* monoclinic Hf1 Si8 Ta1 Ti2 [Pm]: r²SCAN DOS within ~0.4 eV of EF 0.339 states/eV per atom
* rhombohedral C4 Sn1 [R3m]: PET-OMat-S (machine-learned potential) stiffness matrix element C44 23.41 GPa, isotropic Poisson ratio (VRH) 0.356
* rhombohedral C1 Nb1 Si1 W1 [R3m], +1.2% biaxial strain in the (0001) plane: r²SCAN lattice parameter a 3.167 angstrom, unit cell dimension c 18.98 angstrom, mass density 9.572 g/cc, avg. NN distance rNN 2.274 angstrom, minimum first-shell distance around Si 2.661 angstrom, first-shell Si bond distance (max.) 3.167 angstrom
* orthorhombic Co1 H3 Sn1 [Cmcm], -1.5% uniaxial strain along [001]: PBE+D3(BJ) lattice parameter a 3.253 angstrom, unit cell dimension b 13.18 angstrom, unit cell dimension c 4.612 angstrom, mass density 6.068 g/cc, avg. NN distance rNN 1.480 angstrom, minimum first-shell distance around Co 1.591 angstrom